Simulation summary

* SnCuTh (P63/mmc): r²SCAN+rVV10 (remark: the magnetic order is undecided) magnetic moment 0.13 μB/atom
* TaZrSi (Fmmm): r²SCAN magnetic moment 0.00 μB/atom
* Cd9O2S7 (P-4m2): r²SCAN+rVV10 magnetic moment 0.00 μB/atom
* Co2SrO4 (Pnma): PBEsol magnetic moment 0.00 μB/atom
* Ge2Si2O7 (C2): r²SCAN magnetic moment 0.00 μB/atom
* Co2Re3Ta3B (P-62m): r²SCAN magnetic moment 0.00 μB/atom
* CsSc4Zr8N15 (C2/m): r²SCAN magnetic moment 0.00 μB/atom
* Ti2Hf2C3N (R3m): r²SCAN magnetic moment 0.00 μB/atom
* CaTi3N4 (R-3m): r²SCAN magnetic moment 0.00 μB/atom
* Ti4La3O12 (Pmm2): r²SCAN magnetic moment 0.00 μB/atom
* HfPbCa2O6 (P21/m): PBEsol magnetic moment 0.00 μB/atom
* Ni2TaAl (Fm-3m): r²SCAN magnetic moment 0.00 μB/atom
* BeGa5SiBAs8 (P-42m): r²SCAN magnetic moment 0.00 μB/atom
* Ni2CoFeMn2 (P4mm): r²SCAN magnetic moment 2.37 μB/atom
* Sn3Zn3Hg4Tl2O16 (P2): r²SCAN magnetic moment 0.00 μB/atom
* Au2Ca4O9 (P-3c1): r²SCAN magnetic moment 0.00 μB/atom